First-principles data

Task: estimate the PBE0-D3(BJ)//ωB97X-D3(BJ) result for the gas-phase ion-pair process e⁻ + SiF₂(OH)₂ → SiF₂(OH)⁺ + OH⁻ + e⁻ (remark: not checked against measurements).
Answer: 0 K thermochemical threshold energy 12.44 eV

Q: What does PBE0-D3(BJ)//ωB97X-D3(BJ) give for the reaction SnCl₃(NC₄H₈)(g) + e⁻ → SnCl₂(NC₄H₈)⁺(g) + Cl⁻(g) + e⁻ (ligand: pyrrolidino) (remark: not checked against measurements)?
A: The 0 K thermochemical threshold energy is 7.54 eV.

Q: What does PBE0-D3(BJ)//ωB97X-D3(BJ) give for the gas-phase ion-pair formation e⁻ + MoO2(acac) → MoO(acac)⁺ + O⁻ + e⁻ (acac: acetylacetonato) (remark: not checked against measurements)?
A: The 0 K thermochemical threshold energy is 11.42 eV.

Task: estimate the PBE0-D3(BJ)//ωB97X-D3(BJ) result for the gas-phase dissociative ionization e⁻ + C2HCl3 → CHClCCl⁺ + Cl + 2 e⁻ (parent molecule: trichloroethylene).
Answer: 0 K thermochemical threshold energy 12.48 eV

Task: estimate the PBE0-D3(BJ)//ωB97X-D3(BJ) result for the gas-phase dissociative electron attachment e⁻ + GaH(OEt) → GaH⁻ + OEt (remark: not checked against measurements; a structure keeps a stray imaginary mode).
Answer: 0 K thermochemical threshold energy 2.03 eV

Task: estimate the PBE0-D3(BJ)//ωB97X-D3(BJ) result for the reaction SiOFBr(g) + e⁻ → SiFBr⁺(g) + O⁻(g) + e⁻ (remark: not checked against measurements).
Answer: 0 K thermochemical threshold energy 13.62 eV

Q: What does r²SCAN-D4//ωB97X-D3(BJ) give for the gas-phase dissociative ionization e⁻ + NEt → H2CN⁺ (rearranged) + CH3 + 2 e⁻ (parent molecule: ethylnitrene) (remark: not checked against measurements)?
A: The 0 K thermochemical threshold energy is 8.55 eV.

Q: What does ωB97M-V//ωB97X-D3(BJ) give for the gas-phase dissociative electron attachment e⁻ + Ti(NH2)2(NMe2)2 → Ti(NH2)(NMe2)2 + NH2⁻ (remark: not checked against measurements)?
A: The 0 K thermochemical threshold energy is 2.99 eV.